Computed values

According to r2SCAN, a neutral molybdenum-on-rhenium antisite defect (site 2 of 2) in Re3MoO12 (P4/mmm) (32-atom cell) has a mean outward shift of the defect site's first shell of neighbours of 0.017 Å and a largest shift of a host atom of 0.017 Å. At the PBE level, Co3NiSi8 (Pm-3m) shows a density of states within about 0.4 eV of the Fermi level of 0.249 states/eV per atom. According to PET-OMat-S (machine-learned potential), CoNi2 (P-3m1) has a bulk modulus of 194 GPa. At the r2SCAN level, a neutral zirconium-on-vanadium antisite defect in C15 ZrV2 (Fd-3m) (24-atom cell, Zr-rich) shows a defect formation energy of 0.68 eV. According to PBEsol, selenium on the chlorine site in a sheet of aluminium trichloride (under +1% of biaxial strain in its plane, 16.7% Se) (remark: doubtful) has an ionization energy of 6.83 eV. According to PBE, silver(I) iodate (P63) has a bulk modulus of 20 GPa. At the LDA level, Fe3CoPdNi (Amm2) shows a density of states within about 0.2 eV of the Fermi level of 0.903 states/eV per atom, a spin polarisation near the Fermi level of -46.12 % and a largest spin moment on one atom of 2.698 μB. According to HSE06@PBE, fluorite-type SrCl2 (Fm-3m) has a calculated widest gap near the Fermi level of 6.545 eV and a calculated gap between filled and empty levels of 6.545 eV. Experimentally, SrCl2 (Fm-3m) has a band gap of 7.5 eV. According to r2SCAN, a (11-20)-oriented titanium monoaluminide surface (P-6m2) (5.7 Å film) has a density of states within about 0.2 eV of the Fermi level of 0.509 states/eV per atom. According to r2SCAN, MnSn2 (I4/mcm) has a net moment of 0.83 μB/atom. According to PBE, niobium on the hafnium site (6-fold site) in Hf2Zr2N3 (R3m) (1 in 8) has a density of states within about 0.4 eV of the Fermi level of 0.474 states/eV per atom. At the PBEsol level, iron on the platinum site in Sr4PtO6 (R-3c) (1 in 4) shows a lattice constant a of 9.663 Å, a lattice constant c of 11.82 Å, a mean distance from the doped site to its 6 nearest neighbours of 1.949 Å and a change in volume per atom of -1.012 %.